compound; symmetry; system; theory; remark; result
dissociative attachment of a free electron to CH₂(SiH₃)₂ (gas phase, products SiH₃CH₂SiH₂⁻ and H); -; parent molecule: 1,3-disilapropane; B2GP-PLYP-D3(BJ)//ωB97X-D3(BJ); not checked against measurements; 0 K thermochemical threshold energy 2.51 eV
ZrN; Fm3̄m, #225; freestanding NW (wire axis ∥ [111], D = 0.62 nm), 20-atom Zr₁₀N₁₀ repeat unit; RPBE on rescaled r²SCAN geometries; "this method missed its lab check on elements' work functions; counted from a Fermi level inside its gap"; Φ 3.08 eV
gas-phase reaction TaCl4(StBu) → TaCl4 + StBu; -; -; CCSD(T)//PBE0-D3(BJ); not checked against measurements; BDE at 298 K 263.7 kJ/mol
β-Si3N4(0001) with 6.0 NH2 and 6.0 NH per nm²; -; "F atom (bonded to C; 2.2 Å above the adsorbate-free surface's top heavy atom; one of 3 alike) of intact adsorbed hexafluoroacetylacetone (enol), coverage 0.67 per nm²"; r²SCAN on r²SCAN+rVV10 geometries; at best metastable, as a reacted form is lower; "ground-state q_Bader(F) -0.67 e; final-state Bader charge of F, including the core-hole charge 0.06 e; change in adsorbate Bader electron population from the ground state to the core-hole state (overestimates electron transfer) 0.09; range of initial-state F 1s core-level shifts among like atoms (max − min) 0.19 eV"
wurtzite BeO; P6₃mc, #186; F atom occupying an O lattice site, charge state +1, free-carrier scattering neglected, defect concentration 1 × 10²⁰ cm⁻³, directionally averaged; HSE06 (partly with r²SCAN force constants) + T-matrix and Boltzmann transport; "the same calculation in r2SCAN missed its lab check on dopants that give free carriers; the defect's scattering is probably a little low"; "phonon heat conductivity at a temperature of 200 K 406 W/(m·K); phonon heat conductivity at a temperature of 400 K 189 W/(m·K); phonon heat conductivity at a temperature of 600 K 124 W/(m·K)"
the reaction OH* → H* + O* on Ru(0001) precovered with 11.8 O per nm²; -; 1.02 nm² cell; harmonic transition-state theory on r²SCAN+rVV10//rev-vdW-DF2; "the same calculation in rev-vdW-DF2 missed its lab check on clean surfaces' barriers; the layer rearranges into a higher form than its reference, and a lower one may exist"; "log10 of the forward rate constant in s⁻¹ at 200 °C -1.5; log10 of the forward rate constant in s⁻¹ at 300 °C 1.0; log10 of the forward rate constant in s⁻¹ at 400 °C 2.8; log10 of the reverse rate constant in s⁻¹ at 300 °C, per site at unit coverages 3.2"
MoS₂-MoS₂-WS₂ van der Waals stack with stacking sequence AbA-CaC-AbA from the bottom up; -; registry given bottom first, anions in caps, strained to a shared lattice constant a; rev-vdW-DF2 with spin-orbit coupling; not checked against measurements; "Γ-point valence band edge referenced to the upper vacuum level -5.555 eV; projected weight of the highest-energy valence band state on layer 1 from the bottom 16 %; projected weight of the highest-energy valence band state on layer 2 from the bottom 51 %; projected weight of the highest-energy valence band state on layer 3 from the bottom 33 %; conduction band minimum at 0.53 of the way along Γ–K relative to the top vacuum level -4.511 eV; fraction of the CBM state localized on layer 1 from the bottom 27 %"
amorphous In-Ga-Zn oxide (In:Ga:Zn = 4:2:3); -; "O atom (of a hydroxyl; neighbours In at 2.20 Å (which has 5 O), In at 2.25 Å (5 O); H at 0.972 Å; 0.97 Å from the defect) at an O vacancy holding two H (charge +2; as one H on metal and a hydroxyl; the missing O was bonded to 4 In; nearest metals In at 2.1 Å, In at 2.3 Å, In at 2.6 Å, In at 2.6 Å and In at 3.3 Å)"; r²SCAN ΔSCF; "a learned potential made the glass; without the cell's charged background, about 0.2 eV higher per unit of positive charge"; O 1s core-level binding energy shift relative to the O average in the defect-free film 1.70 eV
aqueous ring-opening hydrolysis of Si(NH₂)₂NH(SiH₂NH)₂ (a cluster representing silicon nitride) via H₃PO₄-assisted Si–N cleavage at Si(NH₂)₂-NH; -; plus 3 explicit H2O, etchant conc. 1 M, proceeding associatively; ωB97M-V/SMD//B3LYP-D4; "this method missed its lab check; another path, with a much lower barrier, may be taken instead; ωB97M-V's Si-N barriers are far below those from measured etch rates"; "in vacuo electronic energy contribution to the free energy of activation at 25 °C 88.5 kJ/mol; continuum solvation contribution to the Gibbs energy of activation at 25 °C -63.0 kJ/mol; ΔZPE‡ at 25 °C 9.8 kJ/mol; thermal enthalpy component of the free energy barrier at 25 °C -5.2 kJ/mol; ΔG‡ − ΔH‡ at 25 °C (entropic term, −TΔS‡) 12.4 kJ/mol"
amorphous In-Ga oxide (In:Ga = 3:1); -; Ga atom (bonded to 5 O at 1.92 to 2.04 Å), defect-free, quenched sample 1; r2SCAN meta-GGA; "such values missed their lab check; a learned potential made the glass"; "NQCC C_Q for Ga-71 15.9 MHz; electric field gradient asymmetry parameter 0.07"
reaction Mo(C6H6)* + O* → Mo* + cyclo[CH(O)CHCHCHCHCH]* on Mo(110); -; -; r²SCAN+rVV10//rev-vdW-DF2; this method puts whole depositions too far uphill; surface reaction energy ΔE, each adsorbate in its own cell 1.97 eV
polar orthorhombic (Pca21) Hf0.5Zr0.5O2 with Y on 6.25% of the cation sites and compensating vacancies on 1.56% of the O sites; -; (111) film at -3% biaxial strain, one quasi-random Hf15Zr15Y2O63 cell; r²SCAN+rVV10; -; "effective CN of Y 6.4; average length of bonds to Y 2.235 angstrom; effective CN of Hf 6.7; average length of bonds to Hf 2.109 angstrom; effective CN of Zr 6.6; average length of bonds to Zr 2.120 angstrom"
amorphous SiO2 with 4.1 Si-CH3 per nm²; -; Al atom (bonded to 3 Cl, and to O of the surface) of intact adsorbed AlCl3, coverage 0.69 per nm²; r²SCAN ΔSCF on r²SCAN+rVV10 geometries; "not checked against measurements; one small patch, and a learned potential made the glass"; "ΔE_B(Al 2p3/2) relative to Al bound to 3 Cl in AlCl₃(g) -2.52 eV; initial-state component of the Al 2p3/2 binding energy shift with respect to Al coordinated by 3 Cl atoms in gaseous AlCl₃ -1.71 eV; Al 2p3/2 core-level shift minus its initial-state part, relative to Al bonded to 3 Cl in gas-phase AlCl₃ -0.81 eV"
isolated system of one neutral titanium atom and one neutral thallium atom; -; head-on approach along the lowest potential curve found, at the stated c.m. energy; scalar-relativistic MP2; "not checked against measurements; lacks spin-orbit coupling, which matters here"; "r_min(E = 1 eV) 2.133 angstrom; r_min(E = 3 eV) 2.015 angstrom; r_min(E = 10 eV) 1.746 angstrom; r_min(E = 30 eV) 1.455 angstrom; r_min(E = 100 eV) 1.145 angstrom"
V_O–2H complex near the interface of a-HfO₂ on a-InGa₃Zn₂O₈; -; 5.8 Å from interface 1 on the amorphous HfO₂ side; HISS; "one site in one model; the passivant doesn't stay bonded at the defect; the same calculation in HSE06 missed its lab check"; E_t − E_v (+4/+2), a-InGa₃Zn₂O₈ 3.72 eV
Co; P6₃/mmc, #194; mode I cleavage on (0001), bulk interplanar distance at the cut d = 1.98 Å; GGA-PBEsol; -; "max. atomic magnetic moment (rigid opening displacement δ = 0.15 Å) 1.67 Bohr magnetons; max. atomic magnetic moment (rigid opening displacement δ = 0.3 Å) 1.70 Bohr magnetons; max. atomic magnetic moment (rigid opening displacement δ = 0.45 Å) 1.73 Bohr magnetons; max. atomic magnetic moment (rigid opening displacement δ = 0.54 Å) 1.74 Bohr magnetons; max. atomic magnetic moment (rigid opening displacement δ = 0.6 Å) 1.75 Bohr magnetons; max. atomic magnetic moment (rigid opening displacement δ = 0.8 Å) 1.76 Bohr magnetons"
(2×1)-reconstructed Si₀.₅Ge₀.₅(100) surface with every dimer atom capped by a single Cl; -; one impact of a neutral 25 eV Ar atom, incident along the normal, on a line that passes 0.53 Å from Cl 2.0 Å above the top and 1.22 Å from Ge at the top, slab at 0 K, depths below the host's highest atom, negative above it; r²SCAN molecular dynamics; one trajectory, not a mean; "E_k(slab) after 43.2 fs 16.43 eV; E_k(slab) after 55.9 fs 15.01 eV; E_k(slab) after 87.9 fs 10.10 eV; E_k(slab) after 118.9 fs 8.20 eV; E_k(slab) after 133.9 fs 6.48 eV; E_k(slab) after 163.9 fs 4.93 eV"
N_O in low-density a-InGaZnO₄ (4.75 g/cm³); -; O site with Ga–O = 1.84 Å and In–O = 2.04, 2.11 Å before defect formation; HISS; "a learned potential made the glass; not checked against measurements, and a related check on crystals missed; a single hole may be bound too weakly; one site in one model"; "(+/0) CTL below the CBM 2.14 eV; (0/-) CTL below the CBM 1.00 eV; (+/0) CTL above the VBM 1.23 eV; (0/-) CTL above the VBM 2.37 eV"
gas-phase ion-pair formation e⁻ + nPrCHO → CH2CHO⁻ + C2H5⁺ + e⁻; -; parent molecule: butanal; B2GP-PLYP-D3(BJ)//ωB97X-D3(BJ); not checked against measurements; 0 K thermochemical threshold energy 9.69 eV
MgO(100) (clean surface); -; "surface Mg atom (bonded to 5 O; 2.2 Å below the adsorbate-free surface's top heavy atom) beside intact adsorbed SiCl4, adsorbed at an areal density of 0.71/nm²"; PBEsol ΔSCF on r²SCAN+rVV10 geometries; "its lab check passed, but had no case like this; its calibration, in a metal, may not carry over; a bond of the surface opens"; Mg 2p3/2 core-electron binding energy (CEBE) from the adsorbate-free substrate's vacuum level on a scale anchored to one measured line 53.48 eV
2H-WSe2; P63/mmc; interstitial K, in the growth that favours it most, with chemical potentials relative to the elements of -1.48 eV for K; r²SCAN+rVV10 with HSE06 band edges; "a lower state may be missing; not converged with the cell's size; not checked against measurements"; "E_f(q = +1, E_F = E_VBM) 1.91 eV; formation energy (E_F = E_g/2) 2.67 eV"
F diffusion away from the bulk at the Al-terminated RuAl(100) surface; -; fluorine at 1.4 atoms per nm², moving from its lowest energy minimum at depths of 2.15 to 4.3 Å to its lowest at depths up to 2.15 Å; rev-vdW-DF2; "not checked against measurements; a site at another depth inside the film is more stable; metastable, as a structure with a displaced host atom lies lower"; pre-exp. factor (300 °C) 5.5e+12 s⁻¹
CuAl₂; I4/mcm, #140; complex formed by two interstitial oxygen atoms, θ phase, 96-atom host supercell, pair separation 2.59 Å, 2 common host neighbors, each O coordinated by 4 Al; PBEsol on rescaled r²SCAN geometries; not checked against measurements; binding energy of the complex (positive if association is favoured) 0.394 eV
gas-phase reaction AlH2I → AlH + HI; -; -; ωB97M-V//PBE0-D3(BJ); not checked against measurements; "enthalpy change of the reaction at 298 K 256.1 kJ/mol; reaction Gibbs energy, Δ_rG, at T = 298 K and p = 1 bar 220 kJ/mol; reaction Gibbs energy, Δ_rG, at T = 500 K and p = 1 bar 195 kJ/mol; reaction Gibbs energy, Δ_rG, at T = 700 K and p = 1 bar 171 kJ/mol"
amorphous Ta₂O₅ film surface with an areal OH density of 4.7/nm²; -; "tricarbonyl(trimethylenemethane)ruthenium adsorbed on a full inhibitor layer of acetic acid (bound by AcOH + OH* → C2H3O2* + H2O; 3.9 per nm²), cell footprint 1.27 nm²"; transition-state theory on ωB97M-V//r²SCAN+rVV10; "not checked against measurements; one patch of a glass that a learned potential made; the slab has a lower form; with estimated vibrations"; "Arrhenius activation energy E_a,des for desorption of the intact molecule, T = 250 °C 0.83 eV; log10 of the molecular desorption rate constant in s⁻¹ at 150 °C 7.7; log10 of the molecular desorption rate constant in s⁻¹ at 250 °C 9.6; log10 of the molecular desorption rate constant in s⁻¹ at 350 °C 10.9"
HF-induced Si–Br bond rupture in SiH₃-Br in aqueous media; -; plus 3 explicit H2O, etchant conc. 1 M, proceeding associatively; r²SCAN-D4/SMD//B3LYP-D4; this method missed its lab check; "relative Gibbs energy of the pre-reactive complex (25 °C, separated reactants as zero) 21.3 kJ/mol; free energy of activation from the separated reactants to the first transition state at 25 °C (Si–F bond formation with 2 hydrogen transfers) 21.6 kJ/mol; free energy ΔG of the reaction intermediate referenced to infinitely separated reactants (adduct, 25 °C) -5.5 kJ/mol; free energy of the product complex with respect to the isolated reactants at 25 °C -30.3 kJ/mol"
gaseous RhH(OAc)2; -; name: bis(acetato)hydridorhodium; ωB97X-D3(BJ); -; "Hirshfeld partial charge on rhodium 0.48 e; Hirshfeld (stockholder) charge of the terminal H directly attached to the central Rh -0.01 e; Hirshfeld charge on each acetato ligand -0.23 e"
a-InGaZnO (In:Ga:Zn = 2:1:1); -; "Zn atom (bonded to 5 O; to 4 O without the defect; 2.29 Å from the defect) at interstitial H (charge -1; as a hydroxyl; nearest metals Zn at 2.1 Å, Zn at 2.3 Å, Ga at 2.3 Å, In at 2.7 Å and In at 3.0 Å)"; r2SCAN meta-GGA; "such values missed their lab check; a learned potential made the glass; it may ionize in a larger cell; metals trap two of the electrons, and in HSE06 such forms are almost never as stable as charge +1"; "⁶⁷Zn quadrupole coupling constant (C_Q) 17.6 MHz; electric field gradient asymmetry parameter 0.71"
monoclinic HfO₂; -; H interstitial, defect charge of +1; r2SCAN meta-GGA; "such values missed their lab check, which had only other elements; the frozen core may make Hf's shifts 10 to 20% too large"; "initial-state ΔBE(Hf 4f) vs. defect-free crystal (single atom at r = 2.3 Å from defect center) 0.36 eV; initial-state ΔBE(Hf 4f) vs. defect-free crystal (single atom at r = 2.6 Å from defect center) 0.34 eV; initial-state ΔBE(Hf 4f) vs. defect-free crystal (single atom at r = 2.7 Å from defect center) 0.41 eV; initial-state ΔBE(Hf 4f) vs. defect-free crystal (single atom at r = 2.9 Å from defect center) 0.20 eV; ΔE_B(Hf 4f) relative to the perfect crystal (initial state, mean of 2 atoms 3.0 Å from the defect centre) 0.17 eV"
antiparallel bilayer of SnS2 on H-MoTe2 with its upper layer shifted 7/12 of the cell's long diagonal from AbA AcB stacking; -; sites lettered from the bottom, anions in capitals, strained to a common lattice, AbA BaC is at 1/3; r²SCAN+rVV10; not checked against measurements; "energy difference ΔE with respect to the AbA BaC stacking order 18.60 meV per unit cell; vertical distance between the nearest atomic planes of adjacent layers 3.378 angstrom; electrostatic potential offset between vacuum plateaus (top minus bottom) -90.2 mV"
surface reaction CCCHCC(a) → CHCC(a) + C2(a) on (Sc,Si)-terminated ScSi(010) in the c < a < b axis convention; -; -; harmonic transition-state theory on RPBE//rev-vdW-DF2; the program warned about an electronic state; log10 of the reverse rate constant in s⁻¹ at 300 °C, per site at unit coverages 0.0
gaseous Al(CH3)3; -; -; rev-vdW-DF2//r²SCAN+rVV10; only r2SCAN+rVV10 has a lab check's verdict; dimerisation energy per dimer formed, with bound dimers negative -0.88 eV